Formula  Space group  Case  Theory  V/N [Å³/atom]
PbSi3CGe3  No. 38  (010) in-plane biaxial strain of +0.75%  HSE12s  19.2
Ti6CN5  P-31m  -  PET-MAD-S 1.6 (machine-learned potential)  9.6
Pb4Se2STe  No. 8  -  HISS+SOC  30.0
In3Ga2Al2Sb7  No. 160  -  PET-OMat-S+D3(BJ) (machine-learned potential)  31.5